{"compound": "TiRu", "space_group": "Pm-3m", "system": "keeping the ZrRu lattice", "method": "GGA-PBEsol", "remark": "doubtful", "average band velocity magnitude at E_F [10⁵ m/s]": 5.211}
{"compound": "AuAg2Sn", "space_group": "P3m1", "method": "r²SCAN", "remark": "doubtful", "average band velocity magnitude at E_F [10⁵ m/s]": 12.32}